Sb4SeS5, 2D sheet
functional: PBEsol
remark: doubtful
CBM depth below vacuum: 4.68 eV

rock salt PbSe (#225)
functional: PBEsol
calculated largest gap near EF: 0.260 eV
calculated ε(lowest unoccupied) − ε(highest occupied): 0.260 eV
experiment: band gap = 0.27 eV (halite)

matlockite-type BaFI (P4/nmm), (100) surface, 4.6 Å film
functional: HSE06@PBE
calculated direct gap Eg,dir: 5.019 eV

PtSeTe (P3m1)
functional: PBEsol
remark: doubtful: it relaxed to a cell whose proportions differ from the given one's by over 8%
electronic density of states near the Fermi level (within about 0.4 eV): 0.328 states/eV per atom